Mg5Se2Te3 in I-4m2 (+0.8% uniaxial strain along [001]) was studied in SevenNet-0 (machine-learned potential), where its energy relative to the unstrained structure equals 0.169 meV atom⁻¹ and its σ (uniaxial, tension positive) equals 0.218 GPa.

scheelite-type ScVO4 in I41/a ((001) biaxial strain, ε = +0.75%) was studied in PBEsol+U, where its energy relative to the unstrained structure equals 1.094 meV atom⁻¹ and its average in-plane stress (σxx + σyy)/2 (tensile > 0) equals 2.496 GPa.

Within PBEsol, orthorhombic Al1 As2 B2 P1 in Imm2 (+2.4% uniaxial strain parallel to [010]) is found to have an energy relative to the unstrained structure of 5.732 meV atom⁻¹ and a σ (uniaxial, tension positive) of 4.871 GPa.

monoclinic La2 Na1 O6 Ta1 in P21/c ((010) biaxial strain, ε = -2.4%) was studied in SG4, where its energy relative to the unstrained structure equals 8.896 meV atom⁻¹ and its average in-plane stress (σxx + σyy)/2 (tensile > 0) equals -4.271 GPa.

rhombohedral Al2 In3 P2 Sb3 in R3m ((0001) biaxial strain, ε = -1.5%) was studied in PBEsol, where its energy relative to the unstrained structure equals 4.678 meV atom⁻¹ and its average in-plane stress (σxx + σyy)/2 (tensile > 0) equals -1.784 GPa.

Within PBEsol+D3(BJ)-ATM+SOC, tetragonal Al1 Be1 Ga1 Te4 in I-4 ((001) biaxial strain, ε = +1.6%) is found to have an energy relative to the unstrained structure of 2.968 meV atom⁻¹ and an average in-plane stress (σxx + σyy)/2 (tensile > 0) of 1.068 GPa.

Within r2SCAN, Cu3PS4 in Pmn21 (-1.5% biaxial strain in the (010) plane) is found to have an energy relative to the unstrained structure of 3.800 meV atom⁻¹ and an average in-plane stress (σxx + σyy)/2 (tensile > 0) of -2.388 GPa.

hexagonal Ga2 S1 Te1 in P63mc ((0001) biaxial strain, ε = +2.4%) was studied in r²SCAN+D3(BJ), where its energy relative to the unstrained structure equals 9.778 meV atom⁻¹ and its average in-plane stress (σxx + σyy)/2 (tensile > 0) equals 2.417 GPa.

CsMgAgS2 in Cmme (+1.5% biaxial strain in the (010) plane) was studied in AM05, where its energy relative to the unstrained structure equals 1.837 meV atom⁻¹ and its average in-plane stress (σxx + σyy)/2 (tensile > 0) equals 0.692 GPa.

beta-AgAlO2 ((001) biaxial strain, ε = -3.6%) was studied in r2SCAN, where its energy relative to the unstrained structure equals 16.84 meV atom⁻¹ and its average in-plane stress (σxx + σyy)/2 (tensile > 0) equals -6.263 GPa.

hexagonal Mo1 O3 in P63 ((10-10) biaxial strain, ε = -1.2%) was studied in r2SCAN, where its energy relative to the unstrained structure equals 2.115 meV atom⁻¹ and its average in-plane stress (σxx + σyy)/2 (tensile > 0) equals -2.354 GPa.

Within GFN1-xTB (tight binding), 2H-WSe2 in P63/mmc ((0001) biaxial strain, ε = +0.75%) is found to have an energy relative to the unstrained structure of 1.335 meV atom⁻¹ and an average in-plane stress (σxx + σyy)/2 (tensile > 0) of 1.473 GPa.